With DFT (r2SCAN), we obtain for ZrPdCuIn [F-43m] (on the lattice of TiPdCuIn) a density of states within about 0.2 eV of the Fermi level of 0.338 states/eV per atom, a mean Fermi velocity of 4.982 10⁵ m/s, a shear modulus (Hill average) of 59.04 GPa, a Young's modulus (Hill average) of 161.7 GPa, an elastic constant C11 of 241.3 GPa and an elastic constant C12 of 188.8 GPa. With OFR2, we obtain for VW3C2N2 [P3m1] a density of states within about 0.2 eV of the Fermi level of 0.270 states/eV per atom. With LDA (VWN), we obtain for VCu3 [Fm-3m] a density of states within about 0.2 eV of the Fermi level of 0.553 states/eV per atom and a mean Fermi velocity of 2.757 10⁵ m/s. Calculations on Ni3AuSn2 [P6/mmm] with LDA+SOC (remark: doubtful) yield a density of states within about 0.2 eV of the Fermi level of 0.627 states/eV per atom. With DFT-PBEsol, we obtain for Lu4AsTe3 [Cmmm] (at 1.5 GPa) a density of states within about 0.2 eV of the Fermi level of 0.383 states/eV per atom. Calculations on Sc2C [P-3m1] with WC yield a density of states within about 0.2 eV of the Fermi level of 0.921 states/eV per atom and a mean Fermi velocity of 2.076 10⁵ m/s. With DFT-PBEsol, we obtain for RuCoCuAl [P4mm] (strained +4.5% in shear between [001] and [110]) a density of states within about 0.2 eV of the Fermi level of 1.172 states/eV per atom, a mean Fermi velocity of 2.570 10⁵ m/s, a spin polarisation near the Fermi level of -38.91 %, a largest spin moment on one atom of 1.051 μB, an energy relative to the unstrained cell of 11.59 meV/atom and a shear stress of 6.840 GPa. With r2SCAN-L, we obtain for Sc4PdAg2Ga [R-3m] a density of states within about 0.2 eV of the Fermi level of 0.810 states/eV per atom. Calculations on Hf3Si2N [P-3m1] with DFT-PBEsol yield a density of states within about 0.2 eV of the Fermi level of 0.440 states/eV per atom. With vdW-DF2, we obtain for GeSbTe3 [R3m] (+4.5% (0001) biaxial strain) a density of states within about 0.2 eV of the Fermi level of 0.763 states/eV per atom. Calculations on MgLa2FeS6 [R-3] with DFT-PBEsol yield a density of states within about 0.2 eV of the Fermi level of 0.611 states/eV per atom, a spin polarisation near the Fermi level of -76.21 % and a largest spin moment on one atom of 1.514 μB. Calculations on Fe4Pt3Pd [Pmmm] with DFT (r2SCAN) yield a density of states within about 0.2 eV of the Fermi level of 0.611 states/eV per atom, a spin polarisation near the Fermi level of -55.56 %, a shear modulus (Hill average) of 84.54 GPa, a Young's modulus (Hill average) of 223.2 GPa, a largest spin moment on one atom of 3.290 μB and a Poisson's ratio (Hill average) of 0.320.